Computed values

crystal & space group & functional & frequency of the lowest Γ-point optical mode (negative values denote imaginary frequencies) [cm-1] \\
\hline
monoclinic CuAg$_{2}$RuO$_{4}$ & P2/m & MACE-MPA-0 (machine-learned potential) & 74.67 \\
rhombohedral Al$_{3}$Ga$_{4}$Sb$_{2}$As$_{5}$ & R3m & PET-OMAD-S (machine-learned potential) & 29.70 \\